Calculated properties

crystal  symmetry  theory  result
La2Ge2Te  R-3m  r2SCAN+rVV10  mean Bader charge (La) 1.51 e; mean Bader charge (Ge) -0.85 e; mean Bader charge (Te) -1.31 e
La3In2Ga  P-3m1  DFT-r2SCAN  mean Bader charge (La) 1.19 e; mean Bader charge (In) -1.15 e; mean Bader charge (Ga) -1.28 e
HfFe2Al5  I4/mmm  DFT-r2SCAN  mean Bader charge (Hf) 0.63 e; mean Bader charge (Fe) -1.23 e; mean Bader charge (Al) 0.37 e
HfTi3Fe4  P4/mmm  DFT-r2SCAN  mean Bader charge (Hf) 1.29 e; mean Bader charge (Ti) 1.32 e; mean Bader charge (Fe) -1.31 e
ZrV(PO4)3  R3c  DFT-r2SCAN  mean Bader charge (Zr) 2.84 e; mean Bader charge (V) 2.48 e; mean Bader charge (P) 3.92 e; mean Bader charge (O) -1.42 e
Fe5Pd6Cu  Immm  DFT-r2SCAN  mean Bader charge (Fe) 0.62 e; mean Bader charge (Pd) -0.54 e; mean Bader charge (Cu) 0.12 e
LiClF  P-1  r2SCAN+rVV10  mean Bader charge (Li) 0.91 e; mean Bader charge (Cl) -0.03 e; mean Bader charge (F) -0.88 e
TaNbRh2Sn2  Pm  DFT-r2SCAN  mean Bader charge (Ta) 1.38 e; mean Bader charge (Nb) 1.30 e; mean Bader charge (Rh) -1.46 e; mean Bader charge (Sn) 0.12 e
NaLaSe2  R-3m  r2SCAN+rVV10  mean Bader charge (Na) 0.86 e; mean Bader charge (La) 1.84 e; mean Bader charge (Se) -1.35 e
CaY2F8  Fmm2  DFT-r2SCAN  mean Bader charge (Ca) 1.69 e; mean Bader charge (Y) 2.42 e; mean Bader charge (F) -0.82 e
ZrNb2Ga4  I4/mmm  DFT-r2SCAN  mean Bader charge (Zr) 1.45 e; mean Bader charge (Nb) 0.64 e; mean Bader charge (Ga) -0.68 e
Ti2VPtC  P4/mmm  DFT-r2SCAN  mean Bader charge (Ti) 1.58 e; mean Bader charge (V) 1.19 e; mean Bader charge (Pt) -2.24 e; mean Bader charge (C) -2.12 e
KCuAm2Se4  Cmcm  r2SCAN+rVV10  mean Bader charge (K) 0.82 e; mean Bader charge (Cu) 0.38 e; mean Bader charge (Am) 1.58 e; mean Bader charge (Se) -1.09 e
Sr5CaS6  C2/m  r2SCAN+rVV10  mean Bader charge (Sr) 1.52 e; mean Bader charge (Ca) 1.54 e; mean Bader charge (S) -1.52 e
YMn7O12  Im-3  r2SCAN+U  mean Bader charge (Y) 2.28 e; mean Bader charge (Mn) 1.81 e; mean Bader charge (O) -1.24 e
Na2ZrSe3  C2/m  DFT-r2SCAN  mean Bader charge (Na) 0.86 e; mean Bader charge (Zr) 2.10 e; mean Bader charge (Se) -1.27 e